Simulation summary

| formula | symmetry | case | method | remark | ΔE_sub [eV] |
|---|---|---|---|---|---|
| Pt₂Si | P31m | Ta-for-Pt substitution (11-fold site), substituted fraction x = 1/18 | vdW-DF3-opt1 | doubtful: it includes the strain energy of another functional's geometry | 0.42 |
| Ag₄BaLa₃ | P4/mmm | In-for-Ag substitution, substituted fraction x = 1/16 | DFT-HSE06 | - | -0.79 |
| LaMgPd₄Sc₂ | R-3m | Ti-for-Sc substitution, substituted fraction x = 1/8 | DFT-HSE06 | - | 1.04 |
| Al₂Ta | Pnma | Ti-for-Ta substitution, substituted fraction x = 1/8 | DFT-PBEsol | - | -0.56 |
| AgAuS₂ | P-1 | Cd-for-Ag substitution, substituted fraction x = 1/9 | optB86b-vdW | doubtful: it includes the strain energy of another functional's geometry | -0.68 |
| MgVO2 | C2/m | Y substituting for Mg, 1 in 8 | DFT-r2SCAN | - | 1.51 |
| AlFNaO₄P | C2/c | As-for-P substitution, substituted fraction x = 1/4 | PET-OMat-S (machine-learned potential) | - | 3.94 |
| gamma-O₅Ti₃ | - | P-for-O substitution (site 1 of 3), substituted fraction x = 1/20 | DFT-r2SCAN | - | 6.05 |
| Mo₃Ti₅ | Pmm2 | Mn-for-Ti substitution (site 1 of 4), substituted fraction x = 1/20 | DFT-r2SCAN | - | 0.49 |
| Al₄MnPd₃ | P4/mmm | Fe-for-Mn substitution, substituted fraction x = 1/4 | DFT-r2SCAN | doubtful | 0.30 |
| PtV₇ | I4/mmm | W-for-vanadium substitution (next to 4 Pt and 10 V), substituted fraction x = 1/28 | r2SCAN+SOC | - | 0.21 |
| Cd₄Hg₂Se₃Te₃ | P3m1 | Au-for-Hg substitution (next to 1 Se and 3 Te), substituted fraction x = 1/6 | OFR2 | doubtful: it includes the strain energy of another functional's geometry | 0.63 |
| orthorhombic LaO₃V | - | Cl-for-O substitution (5-fold site), substituted fraction x = 1/24 | r2SCAN+D3(BJ) | not the ground state; doubtful: it includes the strain energy of another functional's geometry | 4.15 |
| Fe₃Te₄ | R-3 | P-for-Te substitution (3-fold site), substituted fraction x = 1/16 | DFT-r2SCAN | - | 0.42 |
| Mg₃Zn₂ | C2/m | Cu-for-Zn substitution, substituted fraction x = 1/12 | PET-MAD-S 1.6 (machine-learned potential) | - | 0.01 |
| Al₃CuNi₂ | P4/mmm | Pd-for-Cu substitution, substituted fraction x = 1/4 | DFT-PBEsol | - | -1.27 |
| 3R-CuO₂Sc | - | Ca-for-Sc substitution, substituted fraction x = 1/7 | DFT-PBEsol | - | 2.64 |
| CuAl2-type FeGe₂ | - | Pd-for-Ge substitution, substituted fraction x = 1/16 | DFT (LDA) | doubtful: it includes the strain energy of another functional's geometry | 0.44 |
| Ba₅Cr₅O₁₄ | P-3m1 | S-for-O substitution (2-fold site), substituted fraction x = 1/14 | DFT-PBEsol | not the ground state; doubtful: the cell isn't fully relaxed | 2.44 |
| Cu₂Ga₂SeTe₃ | C2 | Pb-for-Ga substitution, substituted fraction x = 1/8 | DFT-HSE06 | - | 1.46 |
| Ag₂BiIn₅Ni₂ | P3m1 | Pb-for-In substitution (6-fold site), substituted fraction x = 1/15 | MS-PBEl | doubtful: it includes the strain energy of another functional's geometry | 0.58 |
| PtTa2Se6 | - | Mo substituting for Ta in a sheet, 1 in 6 | DFT-r2SCAN | - | 1.48 |
| B₂Ir₂Sr | Fddd | C-for-B substitution, substituted fraction x = 1/12 | DFT-PBEsol | - | 1.53 |
| Au₂In | I4/mmm | Pd-for-Au substitution, substituted fraction x = 1/18 | SevenNet-0 (machine-learned potential) | - | -0.57 |